With r²SCAN+rVV10, we obtain for NbOBr2 in C2 an electron effective mass m* (in-plane) of 0.69 m_0, a conduction-band density-of-states effective mass of 1.7 m_0, an effective conduction band density of states (300 K) of 5.6e+19 cm⁻³, a gap to the next-higher conduction band of 0.31 eV, a hole effective mass m_h* of 7.5 m_0 and a hole mass m_h along the layers of 8.5 m_0.
With r²SCAN+rVV10, we obtain for GaUCl6 (gallium uranium chloride) in C2/m an electron effective mass m* (in-plane) of 6.7 m_0, a conduction-band density-of-states effective mass of 10 m_0, an effective conduction band density of states (300 K) of 8.4e+20 cm⁻³, an E(next same-spin CB) − E(lowest CB) of 0.01 eV, a hole effective mass m_h* of 2.8 m_0 and a hole mass m_h along the layers of 1.9 m_0.
With r²SCAN+U+rVV10, we obtain for C4H8N2NiO6 in P2_1/c an electron effective mass m* (in-plane) of 7.3 m_0, a conduction-band density-of-states effective mass of 6.6 m_0, an effective conduction band density of states (300 K) of 4.3e+20 cm⁻³, an E(next same-spin CB) − E(lowest CB) of 0.00 eV, a hole effective mass m_h* of 14 m_0 and a hole mass m_h along the layers of 11 m_0.
Calculations on Ni(AsF6)2 in P-1 with r²SCAN+U+rVV10 yield an electron effective mass m* (in-plane) of 7.0 m_0, a conduction-band density-of-states effective mass of 12 m_0, an effective conduction band density of states (300 K) of 1e+21 cm⁻³, an E(next same-spin CB) − E(lowest CB) of 0.06 eV, a hole effective mass m_h* of 37 m_0 and a hole mass m_h along the layers of 25 m_0.
Calculations on C20H20N2O8Zn in P-1 with r²SCAN+rVV10 yield an electron effective mass m* (in-plane) of 6.7 m_0, a conduction-band density-of-states effective mass of 6.7 m_0, an effective conduction band density of states (300 K) of 4.4e+20 cm⁻³, a gap to the next-higher conduction band of 1.13 eV, a hole effective mass m_h* of 37 m_0 and a hole mass m_h along the layers of 38 m_0.
Calculations on HgVO3 (mercury vanadium oxide) in P-1 with r²SCAN+rVV10 yield an electron effective mass m* (in-plane) of 1.5 m_0, a conduction-band density-of-states effective mass of 3.0 m_0, an effective conduction band density of states (300 K) of 1.3e+20 cm⁻³, a gap to the next-higher conduction band of 0.30 eV, a hole effective mass m_h* of 1.1 m_0 and a hole mass m_h along the layers of 0.84 m_0.
Calculations on Cr2O2BrF in Pmm2 with r²SCAN+U+rVV10 yield an electron effective mass m* (in-plane) of 1.5 m_0, a conduction-band density-of-states effective mass of 2.5 m_0, an effective conduction band density of states (300 K) of 1e+20 cm⁻³, an E(next same-spin CB) − E(lowest CB) of 0.08 eV, a spin splitting between the conduction band edges of 0.87 eV and a hole effective mass m_h* of 1.4 m_0.
Calculations on RuBrCl5 in C2/c with r²SCAN+rVV10 yield an electron effective mass m* (in-plane) of 14 m_0, a conduction-band density-of-states effective mass of 8.0 m_0, an effective conduction band density of states (300 K) of 5.6e+20 cm⁻³, an E(next same-spin CB) − E(lowest CB) of 0.00 eV, a hole effective mass m_h* of 2.9 m_0 and a hole mass m_h along the layers of 2.0 m_0.
With r²SCAN+rVV10, we obtain for C10H8Cl2Cu2N2 in P2_1/c an electron effective mass m* (in-plane) of 5.5 m_0, a conduction-band density-of-states effective mass of 4.4 m_0, an effective conduction band density of states (300 K) of 2.3e+20 cm⁻³, a gap to the next-higher conduction band of 0.00 eV, a hole effective mass m_h* of 16 m_0 and a hole mass m_h along the layers of 11 m_0.
Calculations on BiInSn2Se5 (bismuth indium tin selenide) in Cmc2_1 with r²SCAN+rVV10 yield an electron effective mass m* (in-plane) of 0.28 m_0, a conduction-band density-of-states effective mass of 0.69 m_0, an effective conduction band density of states (300 K) of 1.4e+19 cm⁻³, a gap to the next-higher conduction band of 0.23 eV, a hole effective mass m_h* of 0.85 m_0 and a hole mass m_h along the layers of 0.65 m_0.
Calculations on Ga2(SO4)(TeO3)(OH)2 in P2_1/m with r²SCAN+rVV10 yield an electron effective mass m* (in-plane) of 2.4 m_0, a conduction-band density-of-states effective mass of 6.8 m_0, an effective conduction band density of states (300 K) of 4.4e+20 cm⁻³, a gap to the next-higher conduction band of 0.00 eV, a hole effective mass m_h* of 9.1 m_0 and a hole mass m_h along the layers of 8.9 m_0.
With r²SCAN+rVV10, we obtain for MnSb2Se4 in C2/m an electron effective mass m* (in-plane) of 0.30 m_0, a conduction-band density-of-states effective mass of 0.69 m_0, an effective conduction band density of states (300 K) of 1.4e+19 cm⁻³, an E(next same-spin CB) − E(lowest CB) of 0.00 eV, a hole effective mass m_h* of 0.98 m_0 and a hole mass m_h along the layers of 0.70 m_0.
With r²SCAN+rVV10, we obtain for CuGaF6 in C2/m an electron effective mass m* (in-plane) of 12 m_0, a conduction-band density-of-states effective mass of 17 m_0, an effective conduction band density of states (300 K) of 1.7e+21 cm⁻³, an E(next same-spin CB) − E(lowest CB) of 0.02 eV, a hole effective mass m_h* of 20 m_0 and a hole mass m_h along the layers of 42 m_0.
Calculations on SnGe2Se3 in P21/m with r²SCAN+rVV10 yield an electron effective mass m* (in-plane) of 0.24 m_0, a conduction-band density-of-states effective mass of 0.20 m_0, an effective conduction band density of states (300 K) of 2.2e+18 cm⁻³, a gap to the next-higher conduction band of 0.87 eV, a hole effective mass m_h* of 0.22 m_0 and a hole mass m_h along the layers of 0.27 m_0.
Calculations on CaCe2I6 (calcium cerium iodide) in C2/m with r²SCAN+rVV10 yield an electron effective mass m* (in-plane) of 24 m_0, a conduction-band density-of-states effective mass of 21 m_0, an effective conduction band density of states (300 K) of 2.3e+21 cm⁻³, an E(next same-spin CB) − E(lowest CB) of 0.00 eV, a hole effective mass m_h* of 6.3 m_0 and a hole mass m_h along the layers of 5.1 m_0.
Calculations on IrSI in Pmmn with r²SCAN+rVV10 yield an electron effective mass m* (in-plane) of 0.27 m_0, a conduction-band density-of-states effective mass of 3.1 m_0, an effective conduction band density of states (300 K) of 1.4e+20 cm⁻³, a gap to the next-higher conduction band of 0.00 eV, a hole effective mass m_h* of 0.23 m_0 and a hole mass m_h along the layers of 0.17 m_0.
With r²SCAN+rVV10, we obtain for CaMo2O5(SeO3)2 in P-1 an electron effective mass m* (in-plane) of 5.5 m_0, a conduction-band density-of-states effective mass of 8.2 m_0, an effective conduction band density of states (300 K) of 5.9e+20 cm⁻³, a gap to the next-higher conduction band of 0.08 eV, a hole effective mass m_h* of 3.1 m_0 and a hole mass m_h along the layers of 3.3 m_0.
Calculations on KC6HO4Cl2·2H2O in P2_1/c with r²SCAN+rVV10 yield an electron effective mass m* (in-plane) of 1.8 m_0, a conduction-band density-of-states effective mass of 8.5 m_0, an effective conduction band density of states (300 K) of 6.2e+20 cm⁻³, a gap to the next-higher conduction band of 0.00 eV, a hole effective mass m_h* of 5.1 m_0 and a hole mass m_h along the layers of 3.6 m_0.
Calculations on HgCd2Cl6 (mercury cadmium chloride) in C2/m with r²SCAN+rVV10 yield an electron effective mass m* (in-plane) of 0.47 m_0, a conduction-band density-of-states effective mass of 0.46 m_0, an effective conduction band density of states (300 K) of 7.9e+18 cm⁻³, a gap to the next-higher conduction band of 1.40 eV, a hole effective mass m_h* of 1.7 m_0 and a hole mass m_h along the layers of 1.7 m_0.
With r²SCAN+U+rVV10, we obtain for CdMn2Cl6 (cadmium manganese chloride) in C2/m an electron effective mass m* (in-plane) of 0.51 m_0, a conduction-band density-of-states effective mass of 0.54 m_0, an effective conduction band density of states (300 K) of 1e+19 cm⁻³, an E(next same-spin CB) − E(lowest CB) of 0.08 eV, a hole effective mass m_h* of 2.3 m_0 and a hole mass m_h along the layers of 1.6 m_0.
Calculations on SrSbS2F in P-1 with r²SCAN+rVV10 yield an electron effective mass m* (in-plane) of 0.27 m_0, a conduction-band density-of-states effective mass of 1.0 m_0, an effective conduction band density of states (300 K) of 2.7e+19 cm⁻³, a gap to the next-higher conduction band of 0.39 eV, a hole effective mass m_h* of 3.1 m_0 and a hole mass m_h along the layers of 2.2 m_0.
Calculations on CrGeS3 in P21/m with r²SCAN+rVV10 yield an electron effective mass m* (in-plane) of 2.2 m_0, a conduction-band density-of-states effective mass of 4.2 m_0, an effective conduction band density of states (300 K) of 2.2e+20 cm⁻³, an E(next same-spin CB) − E(lowest CB) of 0.00 eV, a hole effective mass m_h* of 1.5 m_0 and a hole mass m_h along the layers of 1.3 m_0.
With r²SCAN+U+rVV10, we obtain for CrVO2Br2 in Pmm2 an electron effective mass m* (in-plane) of 3.1 m_0, a conduction-band density-of-states effective mass of 4.0 m_0, an effective conduction band density of states (300 K) of 2e+20 cm⁻³, an E(next same-spin CB) − E(lowest CB) of 0.87 eV, a spin splitting between the conduction band edges of 1.30 eV and a hole effective mass m_h* of 3.1 m_0.
Calculations on BiO(NO3) in Pcca with r²SCAN+rVV10 yield an electron effective mass m* (in-plane) of 1.4 m_0, a conduction-band density-of-states effective mass of 3.4 m_0, an effective conduction band density of states (300 K) of 1.6e+20 cm⁻³, a gap to the next-higher conduction band of 0.08 eV, a hole effective mass m_h* of 6.0 m_0 and a hole mass m_h along the layers of 6.3 m_0.
With r²SCAN+rVV10, we obtain for HgPuI3 (mercury plutonium iodide) in P-1 an electron effective mass m* (in-plane) of 16 m_0, a conduction-band density-of-states effective mass of 12 m_0, an effective conduction band density of states (300 K) of 1e+21 cm⁻³, an E(next same-spin CB) − E(lowest CB) of 0.03 eV, a hole effective mass m_h* of 2.9 m_0 and a hole mass m_h along the layers of 3.3 m_0.
Calculations on KBiSnS3 (potassium bismuth tin sulfide) in P2_1/m with r²SCAN+rVV10 yield an electron effective mass m* (in-plane) of 0.41 m_0, a conduction-band density-of-states effective mass of 0.89 m_0, an effective conduction band density of states (300 K) of 2.1e+19 cm⁻³, a gap to the next-higher conduction band of 0.72 eV, a hole effective mass m_h* of 1.5 m_0 and a hole mass m_h along the layers of 2.7 m_0.
With r²SCAN+rVV10, we obtain for GdPoI in Pmmn an electron effective mass m* (in-plane) of 1.2 m_0, a conduction-band density-of-states effective mass of 2.1 m_0, an effective conduction band density of states (300 K) of 7.6e+19 cm⁻³, an E(next same-spin CB) − E(lowest CB) of 0.00 eV, a hole effective mass m_h* of 0.56 m_0 and a hole mass m_h along the layers of 0.38 m_0.
Calculations on PbC12N4H10Cl2 in P-1 with r²SCAN+rVV10 yield an electron effective mass m* (in-plane) of 2.4 m_0, a conduction-band density-of-states effective mass of 4.1 m_0, an effective conduction band density of states (300 K) of 2.1e+20 cm⁻³, a gap to the next-higher conduction band of 1.00 eV, a hole effective mass m_h* of 3.8 m_0 and a hole mass m_h along the layers of 4.6 m_0.
With r²SCAN+U+rVV10, we obtain for FeSb2F12 in P-1 an electron effective mass m* (in-plane) of 0.74 m_0, a conduction-band density-of-states effective mass of 0.74 m_0, an effective conduction band density of states (300 K) of 1.6e+19 cm⁻³, an E(next same-spin CB) − E(lowest CB) of 0.83 eV, a hole effective mass m_h* of 41 m_0 and a hole mass m_h along the layers of 28 m_0.
Calculations on Sb2S3 in P-1 with r²SCAN+rVV10 yield an electron effective mass m* (in-plane) of 1.1 m_0, a conduction-band density-of-states effective mass of 0.80 m_0, an effective conduction band density of states (300 K) of 1.8e+19 cm⁻³, a gap to the next-higher conduction band of 0.20 eV, a hole effective mass m_h* of 1.3 m_0 and a hole mass m_h along the layers of 1.4 m_0.
Calculations on Cu3NiBr8 in C2/m with r²SCAN+U+rVV10 yield an electron effective mass m* (in-plane) of 6.2 m_0, a conduction-band density-of-states effective mass of 10 m_0, an effective conduction band density of states (300 K) of 8e+20 cm⁻³, an E(next same-spin CB) − E(lowest CB) of 0.01 eV, a hole effective mass m_h* of 3.3 m_0 and a hole mass m_h along the layers of 3.6 m_0.
Calculations on V3SBr4Cl3 in Cm with r²SCAN+U+rVV10 yield an electron effective mass m* (in-plane) of 47 m_0, a conduction-band density-of-states effective mass of 10 m_0, an effective conduction band density of states (300 K) of 7.9e+20 cm⁻³, an E(next same-spin CB) − E(lowest CB) of 0.01 eV, a hole effective mass m_h* of 8.3 m_0 and a hole mass m_h along the layers of 17 m_0.